When tricarbonyl(trimethylenemethane)ruthenium adsorbed on a full inhibitor layer of acetylacetone (enol) (bound by Hacac + OH* → C5H7O2* + H2O; 3.1 per nm²) on amorphous Ta2O5 surface bearing 4.7 OH groups per nm² (1.27 nm² supercell, gas pressure 10 Pa) is calculated with transition-state theory on ωB97M-V//r2SCAN+rVV10 (remark: not checked against measurements; one patch of a glass that a learned potential made; the slab has a lower form; with estimated vibrations), the log10 of the fractional coverage of physisorbed or chemisorbed intact molecules in equilibrium with the gas at 250 °C, not counting reactions is -7.1.